Formula  Symmetry  Functional  ρ_calc [g/cm3]  Mean NN distance [angstrom]  Lattice parameter along the a axis [angstrom]  Average distance from the Ga site to its 6 nearest neighbors [angstrom]
LaFe2Ga  P6_3/mmc, hexagonal  PBEsol  7.226  2.470  4.178  2.420